Simulation summary

reaction Hf(N(CH3)2)3Cp(g) + 1/2 Si2H6(g) → HfSi(s) + 4 C2H4(g) + 3 HCN(g) + 7/2 H2(g) by RPBE//rev-vdW-DF2 (remark: this method missed its lab check, putting depositions too far uphill) → reaction energy without zero-point or thermal corrections 6.28 eV, ΔG_rxn (200 °C, each gas at 1 bar) -0.87 eV, ΔG_rxn (300 °C, each gas at 1 bar) -2.16 eV, ΔG_rxn (400 °C, each gas at 1 bar) -3.44 eV
tantalum phosphide (TaP) in I4_1md, unsupported 2.85-nm-thick nanosheet with (001) faces, made, asymmetric slab of 20 atomic layers, Ta-terminated top surface by RPBE on rescaled r2SCAN geometries (remark: functionals differ widely on its moments) → maximum atomic magnetic moment 0.48 Bohr magnetons, min. on-site moment μ_min (negative if antiparallel to μ_max) -0.02 Bohr magnetons, net magnetic moment per 20-atom cell (sum of atomic moments) 0.48 Bohr magnetons
zincblende Si0.5Ge0.5 in F-43m, Pd replacing Si (Pd_Si), an ordered alloy, charge -1, spin 1/2, about C1 symmetry, nucleus: Ge with 3 Si at 2.38 to 2.41 Å and 1 Pd at 2.42 Å, 2.42 Å from the atom with the most spin by DD-PBE0 on HSE06 geometries (remark: not the lowest state that a search found; the ground state is unsure; sensitive to the k-mesh) → spin density integrated over the atom's Voronoi cell 0.181 electrons
tantalum nitride (TaN) in P-62m, Li replacing Ta (Li_Ta), most favorable crystallographically distinct site by optB86b-vdW on r2SCAN geometries (remark: not checked against measurements; may not be converged with the cell's size) → solution energy of Li relative to bulk Li and bulk Ta 0.66 eV
HfF4(-111) slab, reaction HfH2* + F* + SiH4(g) → HfH3* + SiH3F(g) at a top Hf atom (originally bonded to 6 F), 1.78 nm² supercell by RPBE//r2SCAN+rVV10 (remark: not checked against measurements) → ΔE of ligand uptake 0.69 eV
wurtzite GaN, Al replacing Ga adjacent to Be at an interstitial site (Al_Ga–Be_i), charge +2, Cs symmetry, atom: the defect's Be, with 3 N, 1 Al and 5 Ga as neighbours by r²SCAN (remark: further local modes may be missing) → Einstein frequency along the stiffest axis (all other atoms fixed) 754 cm⁻¹, ν̃_E (intermediate-stiffness axis, all other atoms fixed) 721 cm⁻¹, Einstein-oscillator wavenumber ν̃_E for one atom vibrating along its axis of smallest force constant in an otherwise rigid lattice 502 cm⁻¹
C in Fd-3m, substitutional Ni dopant (Ni_C), charge -1, spin 3/2, about Td symmetry, nucleus: Ni with 4 C at 1.77 Å, part of the defect and with the most spin by HSE (remark: transition-metal guests' couplings missed their lab check; the orbital term is left out, and may be large) → ⁶¹Ni anisotropic hyperfine interaction constant b (A∥ = a + 2b) 0.00 MHz
reaction Al(CH3)2Cl* → Al(CH3)2* + Cl* on Al-terminated θ-CuAl2(001) precovered with 1.1 iPr-amd per nm², 1.83 nm² cell, iPr-amd: N,N'-diisopropylacetamidinate by RPBE//rev-vdW-DF2 → ETS − EIS, with the adsorbed reactant as initial state 0.22 eV, transition-state energy relative to the gas-phase reactant 0.09 eV